Simulation summary

We ran DFT (PBEsol) on a (10-10) slab of Te1 Zn1 (~11 Å thick, outermost Te replaced by Se) and found that its mean distance to the closest neighbouring atom is 2.499 Å, its out-of-plane distance between the outermost atoms is 8.513 Å and its first-neighbor distance from a substitutional site to the film's host atoms is 2.337 Å.
We ran revPBE on Al1 In1 O3 (R32, rhombohedral) and found that its computed band gap is 2.4 eV.
We ran DFT-LDA on a tungsten substitutional on tantalum in O5 Ta2 (Pbam, orthorhombic) (1/8 substitution) (remark: doubtful) and found that its total spin magnetic moment of the cell is 0.105 Bohr magnetons and its maximum local spin moment is 0.016 Bohr magnetons.
When Ag2 K1 Na1 Se2 (Cm, monoclinic) is calculated with DFT (PBE), the electron effective mass is 0.20 m_e.
We ran DFT (PBE) on Mo1 S5 Te1 W2 (Cm, monoclinic) and found that its computed largest gap near EF is 1.003 eV and its computed energy gap between occupied and unoccupied states is 1.003 eV.
We ran DFT-LDA on Bi1 Na1 S2(11-20) (R-3m, rhombohedral) (slab thickness = 8.0 Å) and found that its electron affinity χ is 3.2 eV.
We ran PBE+D3(BJ) on the (100) surface of Al5NP4 (Imm2) (7.5 Å film) (remark: doubtful: it includes the strain energy of another functional's geometry) and found that its surface energy γ is 1.1 J/m².
We ran SevenNet-l3i5 (machine-learned potential) on Ge2 La1 O8 Ta1 (I-4m2, tetragonal) and found that its formation energy from the elements is -2.3 eV/atom.
We ran MEAM (force field) on CoCu (C2/m) (remark: without LO-TO splitting) and found that its top zone-centre optical mode is 238 cm⁻¹.
We ran MACE-MPA-0 (machine-learned potential) on zinc-blende GaAs (F-43m) and found that its formation energy from the elements is -0.4 eV/atom. When it is measured, the formation enthalpy is -17.7 kcal/mol, or -0.384 eV/atom (298 K).
When Al1 B2 N2 P1(100) (Imm2, orthorhombic) (slab thickness = 5.1 Å) is calculated with DFT (PBEsol), the ionization potential (IP) is 5.2 eV.
When the (110) surface of Au (Im-3m) (4.7 Å film) is calculated with DFT (PBEsol) (remark: doubtful: it includes the strain energy of another functional's geometry), the surface energy γ is 1.1 J/m². In the lab, Au (fcc, Fm-3m) shows a mean surface energy of 1.4 J/m².
We ran DFT (PBEsol) on a neutral vacancy on the tungsten sublattice (next to 4 S and 2 Se) in a sheet of S5 Se1 W3 (supercell of 27 atoms) (remark: doubtful: the moment doesn't fit the electron count, so bands are partly filled on this k-mesh) and found that its total spin magnetic moment of the cell is 1.537 Bohr magnetons and its maximum local spin moment is 0.154 Bohr magnetons.
When a tellurium substitutional on arsenic in ordered Cd₀.₅Zn₀.₅As₂ (F222, orthorhombic) (1/16 substitution) is calculated with rev-vdW-DF2, the computed largest gap near EF is 0.234 eV and the computed energy gap between occupied and unoccupied states is 0.000 eV.
When ordered Si₀.₅Sn₀.₅(100) (Pmm2, orthorhombic) (hydrogen-terminated film, 14.9 Å thick) is calculated with DFT-LDA, the ionization potential (IP) is 4.4 eV.
When Al1 Co1(11-20) (P-6m2, hexagonal) (slab thickness = 6.8 Å) is calculated with DFT-LDA, the average DOS within approximately ±0.2 eV of the Fermi level is 0.996 states/eV per atom and the maximum local spin moment is 0.874 Bohr magnetons.
When a 2D form of S2 Ta1 Te2 W1 (Cm, monoclinic) (layer count 2) is calculated with DFT-LDA, the average DOS within approximately ±0.2 eV of the Fermi level is 0.671 states/eV per atom.
We ran DFT (PBE) on a 2D form of bulk Janus 3R-MoSSe (1 monolayer) (remark: doubtful) and found that its electron affinity χ is 3.5 eV.
We ran optB86b-vdW on a 2D form of rhombohedral MoS₂ (layer count 3) (remark: doubtful) and found that its electron affinity χ is 4.5 eV. As measured, MoS2 (P63/mmc) has an electron affinity of 4 eV.
We ran HSE06@PBE on tetragonal WO₃ (P4/ncc, tetragonal) and found that its computed band gap is 2.7 eV. In the lab, WO3 (P21/c) shows a band gap of 2.8 eV (approximate).
When As1 Fe2 Ni2 P1(11-20) (R-3m, rhombohedral) (slab thickness = 5.6 Å) is calculated with PW91, the total magnetic moment per atom is 0.5 μ_B/atom.
We ran DFT (r2SCAN) on B4 MgO and found that its formation energy from the elements is -2.9 eV/atom. As measured, MgO (fcc, Fm-3m) has a formation enthalpy of -143.84 kcal/mol (298 K).
We ran PBE+D3(BJ) on a neutral gallium-on-selenium antisite (site 1 of 2) in Ga4 S1 Se2 Te1 (P3m1, trigonal) (supercell of 32 atoms) and found that its mean radial shift ⟨Δr⟩ of the defect's first neighbours (negative if inward) is 0.105 Å and its maximum host-atom displacement is 0.138 Å.
We ran DFT (PBE) on a magnesium substitutional on lithium in fully lithiated graphite (LiC₆) (biaxial ε∥ = -3% on (0001), doping level 1/6) and found that its average DOS within approximately ±0.4 eV of the Fermi level is 0.160 states/eV per atom.
When As2 Ga3 P1(100) (I-4m2, tetragonal) (slab thickness = 4.0 Å) is calculated with r2SCAN+rVV10, the ionization potential (IP) is 5.5 eV.
When the (100) surface of LaRu2As2 (I4/mmm) (6.3 Å film) is calculated with DFT (PBEsol), the electron work function is 4.1 eV.
When Al1 Ni1 (Cmmm, orthorhombic) (biaxially strained by +1.6% in the (110) plane) is calculated with DFT (PBE), the average DOS within approximately ±0.4 eV of the Fermi level is 0.446 states/eV per atom.
When Au1 Cu2(11-20) (P-3m1, trigonal) (slab thickness = 7.0 Å) is calculated with DFT (PBE), the electron work function is 4.6 eV.
When Fe2 Ga1 N1(100) (P2₁, monoclinic) (slab thickness = 4.1 Å) is calculated with PET-OMat-S (machine-learned potential), the surface energy γ is 1.0 J/m².
When Bi2 Sn3(0001) (P-3m1, trigonal) (slab thickness = 14.0 Å) is calculated with DFT (PBE), the electron work function is 3.9 eV.
We ran DFT (PBEsol) on a neutral copper interstitial in F12 Mg4 Na1 Rb3 (Im-3m, cubic) (supercell of 40 atoms) and found that its total spin magnetic moment of the cell is 1 Bohr magnetons and its maximum local spin moment is 0.237 Bohr magnetons.
When a 2D form of Mo1 Se1 Te1 (R3m, rhombohedral) (layer count 2) is calculated with PBE+D3(BJ), the cleavage energy Ecl is 0.6 J/m².